According to r2SCAN+rVV10, W(CO)6 on (2×1) Si0.5Ge0.5(100) with the dimer dangling bonds saturated by hydrogen, one H per dimer atom (molecularly adsorbed at 0.82 per nm²) (remark: one random arrangement of the alloy) has a d_min(W_ads···H_surf), nonbonded of 3.51 Å.
According to r2SCAN+rVV10, WF6/diamond(100)-(2×1) with one H on every dimer atom (molecularly adsorbed at 0.99 per nm²) (remark: the gap nearly closes, so it's sensitive to the cell and method) has a d_min(W_ads···H_surf), nonbonded of 3.29 Å and a largest change in W–F bond distance upon adsorption of 0.011 Å.